{"compound": "CaAgBi", "space_group": "P63/mmc", "method": "HSE06", "calculated E_gap with SO coupling [eV]": 0.00}